At the r2SCAN level, a copper substitutional (Cu(Os)) in osmium (P6₃/mmc) (remark: not checked against measurements) shows a solution energy of Cu relative to bulk Cu of 1.41 eV.